Computed values

Q: What does r2SCAN+rVV10 give for BiScS2 [C2/c, No. 15]?
A: The reflectivity for light of wavelength 450 nm is 30 %, the reflectivity for light of wavelength 550 nm is 42 %, the reflectivity for light of wavelength 633 nm is 35 % and the reflectivity for light of wavelength 650 nm is 33 %.

Task: estimate the r2SCAN meta-GGA result for V2RhIr [Amm2, No. 38].
Answer: reflectivity for light of wavelength 450 nm 62 %, reflectivity for light of wavelength 550 nm 62 %, reflectivity for light of wavelength 633 nm 62 % and reflectivity for light of wavelength 650 nm 62 %

Q: What does r2SCAN meta-GGA give for Y2Pt3AuSn4 [P-4m2, No. 115]?
A: The reflectivity for light of wavelength 450 nm is 45 %, the reflectivity for light of wavelength 550 nm is 48 %, the reflectivity for light of wavelength 633 nm is 50 % and the reflectivity for light of wavelength 650 nm is 49 %.

Task: estimate the r2SCAN meta-GGA result for SrCa2RhIn [P4/mmm].
Answer: reflectivity for light of wavelength 450 nm 35 %, reflectivity for light of wavelength 550 nm 45 %, reflectivity for light of wavelength 633 nm 44 % and reflectivity for light of wavelength 650 nm 44 %

Task: estimate the r2SCAN meta-GGA result for LaScPd2 [P4/mmm, No. 123].
Answer: reflectivity for light of wavelength 450 nm 48 %, reflectivity for light of wavelength 550 nm 52 %, reflectivity for light of wavelength 633 nm 55 % and reflectivity for light of wavelength 650 nm 56 %

Q: What does r2SCAN meta-GGA give for hexagonal NbB2?
A: The reflectivity for light of wavelength 450 nm is 63 %, the reflectivity for light of wavelength 550 nm is 72 %, the reflectivity for light of wavelength 633 nm is 69 % and the reflectivity for light of wavelength 650 nm is 69 %.

Task: estimate the r2SCAN meta-GGA result for Hf3Zr2Mn [Cmmm, No. 65].
Answer: reflectivity for light of wavelength 450 nm 56 %, reflectivity for light of wavelength 550 nm 54 %, reflectivity for light of wavelength 633 nm 55 % and reflectivity for light of wavelength 650 nm 55 %

Task: estimate the r2SCAN+rVV10 result for La4SiPSe2 [P2/m, No. 10].
Answer: reflectivity for light of wavelength 450 nm 31 %, reflectivity for light of wavelength 550 nm 26 %, reflectivity for light of wavelength 633 nm 26 % and reflectivity for light of wavelength 650 nm 27 %

Task: estimate the r2SCAN meta-GGA result for Sc3Ru3SiSb2 [P-62m, No. 189].
Answer: reflectivity for light of wavelength 450 nm 48 %, reflectivity for light of wavelength 550 nm 48 %, reflectivity for light of wavelength 633 nm 49 % and reflectivity for light of wavelength 650 nm 50 %

Task: estimate the r2SCAN meta-GGA result for HfRhIrZn [F-43m, No. 216].
Answer: reflectivity for light of wavelength 450 nm 44 %, reflectivity for light of wavelength 550 nm 42 %, reflectivity for light of wavelength 633 nm 59 % and reflectivity for light of wavelength 650 nm 60 %

Task: estimate the r2SCAN meta-GGA result for Ti3Rh4Cu [R-3m, No. 166].
Answer: reflectivity for light of wavelength 450 nm 58 %, reflectivity for light of wavelength 550 nm 52 %, reflectivity for light of wavelength 633 nm 49 % and reflectivity for light of wavelength 650 nm 49 %

Q: What does r2SCAN+rVV10 give for SrAu2Sb2 [P4/nmm, No. 129]?
A: The reflectivity for light of wavelength 450 nm is 47 %, the reflectivity for light of wavelength 550 nm is 51 %, the reflectivity for light of wavelength 633 nm is 47 % and the reflectivity for light of wavelength 650 nm is 46 %.

Q: What does r2SCAN meta-GGA give for Nb2IrGa3 [P6_3/mmc, No. 194]?
A: The reflectivity for light of wavelength 450 nm is 50 %, the reflectivity for light of wavelength 550 nm is 50 %, the reflectivity for light of wavelength 633 nm is 52 % and the reflectivity for light of wavelength 650 nm is 51 %.

Task: estimate the r2SCAN meta-GGA result for ZnGa [P4/mmm, No. 123].
Answer: reflectivity for light of wavelength 450 nm 90 %, reflectivity for light of wavelength 550 nm 89 %, reflectivity for light of wavelength 633 nm 87 % and reflectivity for light of wavelength 650 nm 87 %

Task: estimate the r2SCAN meta-GGA result for AuZn2 [Pnma, No. 62].
Answer: reflectivity for light of wavelength 450 nm 62 %, reflectivity for light of wavelength 550 nm 58 %, reflectivity for light of wavelength 633 nm 72 % and reflectivity for light of wavelength 650 nm 73 %

Q: What does r2SCAN meta-GGA give for Ca3Rh2Ge4 [C2/m, No. 12]?
A: The reflectivity for light of wavelength 450 nm is 44 %, the reflectivity for light of wavelength 550 nm is 48 %, the reflectivity for light of wavelength 633 nm is 49 % and the reflectivity for light of wavelength 650 nm is 48 %.